Computed values

When NiFe2O4 (P4122) (temperature: 300) is calculated with Boltzmann equation in r²SCAN+U, the mean width of the phonons, as a share of their frequency, at 300 K by the Boltzmann equation in r2SCAN+U is 1.20 % and the share of the lattice thermal conductivity that is tunnelling between modes at 300 K by the Boltzmann equation in r2SCAN+U is 2.53 %.